Computed values

According to LDA, a Se_Br (q = 0) center in a sheet of PtSe2Br2 (20-atom cell, from the pure elements) (remark: doubtful: it includes the strain energy of another functional's geometry) has a defect formation energy of 1.75 eV.
At the r²SCAN level, Rh5MnSe8 in I-4m2, #119 (remark: doubtful) shows a density of states within about 0.4 eV of the Fermi energy of 0.357 states/eV per atom, a spin polarisation in the vicinity of the Fermi level of 12.98 % and a max. atomic spin moment ms of 4.095 μ_B.
At the r²SCAN level, the (11-20) surface of 3R-CaGe2 in R-3m (9.9 Å film) shows a vacuum work function of 3.73 eV.
At the r²SCAN+rVV10 level, Ru substituting for Fe in Sr3CaFe4O12 in P4/mmm (1 in 8) shows a density of states within about 0.4 eV of the Fermi energy of 0.157 states/eV per atom, a spin polarisation in the vicinity of the Fermi level of 9.73 % and a max. atomic spin moment ms of 3.629 μ_B.
According to HSE06, Rh2Ta in P6_3/mmc, #194 has a density of states within about 0.4 eV of the Fermi energy of 0.605 states/eV per atom.
At the PET-OMat-S (machine-learned potential) level, the (11-20) surface of Sc2SbSe in P-6m2 (3.9 Å film) shows a surface energy per unit area of 0.53 J/m^2.
At the r²SCAN+D3(BJ) level, a sheet of HfNbSnS6 in P312 (2 layers) shows a computed band-gap energy of 0.00 eV.
According to HSE06, PdFr2H6 in Fm-3m, #225 has a formation energy of -0.24 eV/atom.
At the HSE06 level, Al4In4As5PSb2 in P1, #1 shows an average nearest-neighbor distance around As (CN = 4) of 2.557 Å.
At the r²SCAN level, Zr3Ti5N8 in F222 shows a length of lattice vector a of 6.215 Å, a lattice parameter b of 6.218 Å and a cell parameter along the c axis of 17.50 Å.
At the r²SCAN level, a V_Pt (q = 0) center (7-fold site) in PdPt8CaSr2 in C2/m, #12 (36-atom cell, from the pure elements) shows a defect formation energy of 1.82 eV.
According to optPBE-vdW, Cu substituting for Mg in SrMg2F6 in P-31m (1 in 6) (remark: doubtful) has a computed widest band gap in the vicinity of the Fermi level of 4.040 eV.